Simulation summary

phosphorus interstitial in amorphous TiSi, relaxed from the largest voids, mean over sites by RPBE on r2SCAN geometries (remark: not checked against measurements; a learned potential made the glass) → solution energy with bulk phosphorus as the reference state -0.29 eV
ordered Hf0.5Zr0.5O2 (space group Pc, monoclinic), S dopant on an O site (S_O), on the O site with 2 Hf + 1 Zr neighbours at a mean 2.11 Å, net spin 0 μB at charge +2 and 1 μB at charge +1, in a metastable form at charge +1 by DFT-r2SCAN (remark: one charge is never the lowest (negative U); the carrier changes its orbital on the way; one vibration describes it poorly; from an extrapolated curve; such barriers missed their lab check, and real ones can be far lower) → classical electron capture barrier at charge +2 from the configuration coordinate diagram 0.01 eV
C (space group Fd-3m, cubic), Na interstitial (Na_i), charge -1, no free-carrier scattering, 1e20 defects/cm³ by HSE06 (partly with r2SCAN force constants) + T-matrix and Boltzmann transport (remark: the same calculation in r2SCAN missed its lab check on dopants that give free carriers; from a small supercell, whose images affect the defect strongly) → reduction in lattice thermal conductivity at room temperature 78 %, additional thermal resistivity at room temperature 1.3 m K/kW
reaction Ir(cod)(Cp)* → Ir(Cp)* + cod* on Ir(111) precovered with 1.2 (Cp) per nm², 1.61 nm² cell, cod: 1,5-cyclooctadiene by harmonic transition-state theory on RPBE//rev-vdW-DF2 (remark: a stray imaginary mode, so a lower structure may lie near; DFT didn't follow the whole path; may be too fast, as any rise to the separated fragments isn't counted) → log10 of the reactive sticking coefficient at 300 °C, neglecting site blocking by the layer -32.3